Calculated properties

Calculations on rutile osmium dioxide (strained +3.6% in shear between [110] and [001]) with r2SCAN yield a DOS within ~0.2 eV of EF of 0.406 states/eV per atom, a directionally averaged bare plasma frequency of 3.430 eV, a mean ρ0 × λ over crystal directions of 16.77 10⁻¹⁶ Ω m², a strain energy of 5.005 meV per atom and a shear stress τ of 4.172 GPa.